First-principles data

Calculations on Si4C3 (I2_13) with r2SCANh, of the electrons alone, at long wavelengths yield a Δn of 0.000 and a refractive index n of 2.895. Experimentally, Hf0.5Ti0.5O2 (orthorhombic, Pbcn) has a refractive index of 2.2 (film, at 550 nm, annealed, XPS Hf:Ti 0.38:0.62). With PBE0, of the electrons alone, at long wavelengths, we obtain for ordered Hf0.5Ti0.5O2 (I4_1md) a Δn of 0.150 and a refractive index n of 2.223. Calculations on Rb3As4OCl6F7 (P1) with HSE06, of the electrons alone, at long wavelengths yield a Δn of 0.233 and a refractive index n of 1.520. In experiments on SiO2 (quartz, P3121), the size of the birefringence is 0.00891 (single crystal, at 750 nm). In experiments on SiO2 (α-quartz, P3121), the refractive index is 1.5442 (at 589.2 nm). With r2SCAN, of the electrons alone, at long wavelengths, we obtain for monoclinic tridymite (SiO2) (Cc) a Δn of 0.004 and a refractive index n of 1.469. Calculations on SrC2N4H2 (C2/c) with r2SCANh, of the electrons alone, at long wavelengths yield a Δn of 0.316 and a refractive index n of 1.680. Calculations on SnTiF6 (P1) with r2SCAN, of the electrons alone, at long wavelengths yield a Δn of 0.100 and a refractive index n of 1.714. Calculations on SrLiAsO4 (P31c) with r2SCAN, of the electrons alone, at long wavelengths yield a Δn of 0.017 and a refractive index n of 1.684. Calculations on Cd2ZnSe2S (Cmc21) with HSEsol, of the electrons alone, at long wavelengths yield a Δn of 0.017 and a refractive index n of 2.413.